DFT results

We ran r²SCAN on a neutral Co vacancy in MgZrCo4 [F-43m] (24-atom cell) and found that its mean radial shift ⟨Δr⟩ of the defect's first neighbours (negative if inward) is -0.042 Å and its largest displacement of a host atom is 0.043 Å. We ran PET-OMAD-S (machine-learned potential) on a neutral Ne interstitial defect (Ne(i)) in As4S3SiY8 [R-3m] (32-atom host supercell, chemical potentials taken from the elemental phases) and found that its formation energy E_f is 3.31 eV. We ran HSE on Pb substituting for Si (5-fold site) in Mg5Si3 [I4/mcm] (8.33% Pb) and found that its DOS within ~0.4 eV of EF is 0.263 states/eV per atom. We ran GGA-PBEsol on K2MnGeF6 [R-3] and found that its ΔEf is -2.42 eV atom⁻¹.